Simulation summary

- CaSO₄ (space group F4̄3m), (110) surface plane, thickness t = 9.0 Å: SevenNet-l3i5 (machine-learned potential) surface energy γ 0.4 J/m²